Compound  Space group  Case  Method  Boron-11 quadrupole coupling constant (QCC) [MHz]  Quadrupolar asymmetry parameter ηQ  Voronoi atomic spin population ρ [electrons]  Atomic s spin population ρs (PAW sphere) [electrons]  Site-projected net spin of p character (PAW sphere) [electrons]
h-BN  P63/mmc  B on N's site next to C on N's site, at the measured lattice, charge 0, spin 1/2, about C1 symmetry, nucleus: B with 2 N at 1.44 to 1.48 Å and 1 B at 1.76 Å, 1.76 Å from the atom with the most spin  HSE06 hybrid DFT  3.34  0.30  0.115  0.009  0.043